DFT results

compound; symmetry; functional; elastic constant C33 [GPa]; elastic constant C44 [GPa]; elastic constant C66 [GPa]; observed
NaMnF3; Pnma; revPBE+D3; 84.4; 21.4; 24.9; -
SrN₂O₆; No. 205; r2SCAN+D4; 50.9; 20.7; 20.7; C44 14.6 GPa (single crystal, 293 K, ultrasonic)
B1 NaI; -; r2SCAN+D4; 37.8; 8.3; 8.3; C44 7.37 GPa (single crystal, 293 K, ultrasonic)
chalcopyrite SnZnP₂; No. 122; PBE+D3; 108; 53.1; 53.0; -
rock-salt KBr; Fm-3m; AM05; 28.8; 5.3; 5.3; C44 5 GPa (NaCl type, single crystal)
half-Heusler CoTiSb; -; HSEsol; 324; 81.1; 81.1; -
alpha-As₂Te₃; No. 12; revPBE+D3; 62.1; 62.7; 26.8; -
gamma-Ge3N4; Fd-3m; r2SCAN+D3; 414; 247; 247; -